Calculated properties

trigonal MgCd<sub>2</sub>ZnO<sub>4</sub> (P3m1) / DFT (r2SCAN) (remark: doubtful) / c-axis lattice thermal conductivity at 300 K: 4.432 W/m-K
rhombohedral Ga<sub>4</sub>Al<sub>2</sub>BP<sub>7</sub> (R3m) / DFT (r2SCAN) (remark: doubtful) / c-axis lattice thermal conductivity at 300 K: 13.26 W/m-K